Task: estimate the DFT-r2SCAN result for RbInTe₂ (I4/mcm).
Answer: magnetic moment 0.00 Bohr magnetons per atom

Task: estimate the DFT-r2SCAN result for Rb₃SrIO₆ (R3).
Answer: V/N 19.1 Å3/atom

Task: estimate the DFT-HSE06 result for GeSi₂O₆ (C2/c).
Answer: theoretical VBM–CBM gap 6.62 eV

Q: What does DFT-r2SCAN give for NaBiSiO₅ (C2/c)?
A: The V/N is 12.8 Å3/atom.

Task: estimate the r²SCAN+rVV10 result for CaPbN2 (R-3m).
Answer: theoretical density 8.03 g cm⁻³, E_hull (compound itself excluded from the hull) 337 meV/atom and cohesive energy (E_coh) 3.92 eV per atom

Q: What does DFT-r2SCAN give for a (101)-oriented surface of LaPt₁₂ (I4/mmm)?
A: The surface energy γ is 1.38 J m-2.

Q: What does r²SCAN+rVV10 give for Ba₇OTe₆ (R3̄)?
A: The theoretical density is 5.21 g cm⁻³, the E_hull (compound itself excluded from the hull) is 135 meV/atom and the cohesive energy (E_coh) is 4.47 eV per atom.

Task: estimate the r²SCANh result for Rb₄La₄Ta₆ReSbO₂₈ (P1).
Answer: theoretical SOC-corrected band gap 1.63 eV, theoretical density 6.81 g cm⁻³ and E_hull (compound itself excluded from the hull) 43 meV/atom

Q: What does DFT-r2SCAN give for HfCu₄Ag (F4̄3m)?
A: The shear modulus is 73 GPa and the Young's modulus E is 190 GPa.

Q: What does DFT-HSE06 give for Y(SeH)Se (Pmn21)?
A: The theoretical VBM–CBM gap is 2.97 eV.

Q: What does the study of a defect (r²SCAN, against HSE06's band edges) give for a N dopant on an O site (N_O) in Cu₆AuGa₃Al₄O₁₄ (R3)?
A: The ΔHf of the defect at EF = E_VBM + Eg/2 in its most favorable growth limit is 2.64 eV.

Q: What does RPBE give for the (010) surface of TaRh6In5 (Cmmm)?
A: The DFT-RPBE adsorption energy Ead of molecularly adsorbed H₂ is -0.22 eV.

Q: What does DFT-r2SCAN give for Pt₄CuAl (C2/m)?
A: The V/N is 14.4 Å3/atom.

Task: estimate the r²SCAN with independent particles and HSE06's gap, at long wavelengths result for HfSn3O8 (Pmmm) (gap: HSE06, wavelength: 589, thickness: 500).
Answer: static refractive index in the independent-particle approximation 1.96 and static birefringence Δn (IPA) 0.089

Q: What does DFT-r2SCAN give for HgZr₄N₃ (R3m)?
A: The theoretical density is 8.63 g cm⁻³, the E_hull (compound itself excluded from the hull) is 31 meV/atom, the cohesive energy (E_coh) is 6.22 eV per atom and the electronic density of states at the Fermi level N(EF) is 0.37 per eV per atom.

Task: estimate the r²SCAN+U result for Mg₁₂Ni₂₃VO₃₆ (Cm).
Answer: E_hull (compound itself excluded from the hull) 20 meV/atom